| formula | space group | system | method | remark | net magnetic moment [μB per atom] | experimental value |
|---|---|---|---|---|---|---|
| ilmenite-type MnNiO3(0001) slab | No. 148 | 9.1 Å thick film | GGA-PBE | not the ground state; doubtful | 0.6 | - |
| Al2 Co1 Mn1 | - | (110) surface slab, ≈8 Å thick, Al → In substitution at the outermost Al sites | GGA-PBEsol | - | 0.6 | - |
| CsCl-type GdCd | No. 221 | - | GGA-PBEsol | - | 3.8 | - |
| O2 V1 | - | (100) surface slab, ≈9 Å thick, O → Se substitution at the outermost O sites | GGA-PBE | - | 0.4 | - |
| β-H2NiO2 | - | two-dimensional structure, 3L | r2SCAN+rVV10 | - | 0.4 | - |
| PdNi2 | I4/mmm | (101) surface, 12.9 Å film | DFT-LDA | - | 0.6 | - |
| Co1 Mn1 P1(010) slab | No. 62 | 3.4 Å thick film | GGA-PBEsol | - | 1.1 | - |
| VSnS4 | C2/m | sheet, 2 layers | HSE06 hybrid DFT | - | 0.2 | - |
| L12 FeNi3 | - | - | GGA-PBEsol | - | 1.2 | saturation moment per atom 1.2 μB (Cu3Au type, 0 K, ordered state) |
| As1 Mn1 S3 | - | two-dimensional structure | BLYP | not the ground state | 0.4 | - |
| Ca1 Mn1 Si1(100) slab | No. 129 | 3.9 Å thick film | GGA-PBE | - | 1.1 | - |
| Fe4 Ni3 Pd1 Pt4 | No. 1 | - | r2SCAN meta-GGA | - | 1.4 | - |